DFT results

When a neutral Ti vacancy (site 3 of 3) in Ti5CP4 in C2/m (30-atom cell) is calculated with GGA-PBEsol, the DOS near E<sub>F</sub> (about ±0.4 eV) is 0.460 states/eV per atom.

When a P-for-C substitution in TaNbCN in P3m1 (doped with 11.1% phosphorus) is calculated with GGA-PBEsol, the DOS near E<sub>F</sub> (about ±0.4 eV) is 0.380 states/eV per atom.

When a B-for-C substitution (site 3 of 3) in Si<sub>5</sub>C<sub>3</sub>Ge<sub>2</sub> in R3m (doped with 16.7% boron) is calculated with vdW-DF2, the DOS near E<sub>F</sub> (about ±0.4 eV) is 0.199 states/eV per atom.

When a neutral Zn-on-Cd antisite in CdZnO<sub>2</sub> in P4/mmm (calculated in a cell of 32 atoms) is calculated with GGA-PBEsol (remark: doubtful), the DOS near E<sub>F</sub> (about ±0.4 eV) is 0.039 states/eV per atom.

When bcc elemental iron in Im-3m is calculated with revPBE, the DOS near E<sub>F</sub> (about ±0.4 eV) is 0.903 states/eV per atom, the spin polarization ratio near the Fermi energy is 37.41 % and the highest spin magnetic moment among all atomic sites is 2.169 μ_B. In experiments on it, the ordered moment is 2.22 μB (bcc, for Fe, polarised neutron diffraction).

We ran r2SCAN meta-GGA on a neutral Al-site vacancy (12-fold site) in La<sub>3</sub>Al<sub>11</sub> in C2/m (calculated in a cell of 28 atoms) and found that its DOS near E<sub>F</sub> (about ±0.4 eV) is 0.321 states/eV per atom.

We ran GGA-PBE on a Cd-for-Al substitution in Cr<sub>2</sub>AlB<sub>2</sub> in Cmmm (site fraction 1/5) and found that its DOS near E<sub>F</sub> (about ±0.4 eV) is 0.594 states/eV per atom.

We ran DFT-LDA on Nb<sub>6</sub>AlGa in Pm-3 and found that its DOS near E<sub>F</sub> (about ±0.4 eV) is 1.232 states/eV per atom and its ΔH<sub>mix</sub> relative to Nb<sub>3</sub>Al (Pm-3n) and Nb<sub>3</sub>Ga (Pm-3n) is -3.113 meV per atom.